Calculated properties

Formula  Space group  Theory  Remark  Net magnetic moment [μB per atom]
EuZr(PO4)2  C2/m  DFT-r2SCAN  the magnetic order is undecided  0.6
Li3P  R3m  LAK  -  0.0
Sr2CrSbO6  C2/m  r2SCAN+U  -  0.0
H2S3Cl3F3  P1  r2SCAN+rVV10  -  0.0
Ba2Be2HfO6  R-3m  DFT-r2SCAN  -  0.0
YRe2Os2B4  P-4  DFT-PBE  -  0.0
Sr2Sb  P-62m  DFT-r2SCAN  -  0.3
La3Pt4Ge4  Imm2  DFT-r2SCAN  -  0.0
AlLuO3  Imma  DFT-r2SCAN  -  0.0
O3-NaCrO2  R-3m  r2SCAN+U  -  0.0
NbSeSCl2  P-1  vdW-DF3-opt2  -  0.0
BPO4  Cc  DFT-PBE  -  0.0
rock salt ScSb  -  DFT-r2SCAN  -  0.0
Ba2SbAs  P212121  r2SCAN+rVV10  -  0.0
CeAu4Ga2  I4/mmm  DFT-r2SCAN  the magnetic order is undecided  0.2
CoB4  Pnnm  DFT-r2SCAN  -  0.2
BiKCsAs  P212121  r2SCAN+rVV10  -  0.0
Pt4Ba2Si  R3m  DFT-r2SCAN  -  0.0
Bi2GdO4F  I-4m2  DFT-r2SCAN  -  0.0
CrS  P4/nmm  r2SCANh  -  0.0
NiCs2O4  Pnma  r2SCAN+U  -  0.0
CrVO4  Cc  r2SCAN+U  -  0.5
AgSr  Pnma  DFT-r2SCAN  -  0.0
CrCoAgS3  R3m  DFT-r2SCAN  -  0.0